Task: estimate the vdW-DF-cx result for HfZrTiPtS8 (P2/m, #10) (remark: doubtful: it includes the strain energy of another functional's geometry).
Answer: energy of mixing from Zr2TiPtS8 and Hf2TiPtS8 in the P2/m structure 0.320 meV/atom